unsupported 4-cation-layer (010) slab cleaved from ferroelectric o-HfO2 (Pca21), c as the polar axis, unpassivated
functional: PBEsol on r2SCAN+rVV10 geometries
remark: not checked against measurements; it may have no barrier to the lower form; only metastable
γ_surf (mean of both faces): 1.90 J/m2
energy with respect to the bulk monoclinic (P21/c) phase: 840.7 meV per cation
abs. face-to-face vacuum-level offset: 0.00 eV

freestanding (100)-oriented nonpolar Pbcn ZrO2 thin film with a thickness of 6 cation layers, indexing cell 5.0 × 5.6 × 5.2 Å, biaxial strain: +1.5%, adsorbates: none
functional: PBEsol on r2SCAN+rVV10 geometries
remark: not checked against measurements; the Pbcn crystal isn't quite a minimum
γ_surf (mean of both faces, relative to the equally strained crystal): 1.74 J/m2
E_rel (ref. bulk m-phase, P21/c, at zero strain): 704.1 meV per cation
abs. face-to-face vacuum-level offset: 0.00 eV

unsupported 3-cation-layer (111) slab cleaved from ferroelectric o-Hf0.5Zr0.5O2 (Pca21), polar along c, Hf and Zr ordered in alternate layers, positive face with 4 adsorbed H2O minus 1 H⁺, negative face with 4 adsorbed H2O plus 1 H⁺, all per 45 Å²
functional: r2SCAN on r2SCAN+rVV10 geometries
remark: not checked against measurements
γ_surf (mean of both faces, relative to the crystal and free H2O at 0 K): -0.32 J/m2
ΔE vs. bulk m-phase (P21/c) and free H2O at 0 K: -98.3 meV per cation
parent-crystal ΔE vs. bulk monoclinic (P21/c): 54.6 meV per cation
total adsorption energy E_ads of H2O per cell, referenced to the clean film (negative = exothermic): -9.504 eV

a free-standing (111) film of 5 cation layers cut from cubic (fluorite, Fm-3m) CeO2, with 1 NH3 taken up on each face per 51 Å² cell
functional: PBEsol on r2SCAN+rVV10 geometries
remark: not checked against measurements
γ_surf (mean of both faces, relative to the crystal and free NH3 at 0 K): 0.64 J/m2
energy relative to the bulk cubic (fluorite, Fm-3m) phase and free NH3 at 0 K: 204.2 meV per cation
ΔE_ads per NH3 vs. the bare slab (exothermic if negative): -0.590 eV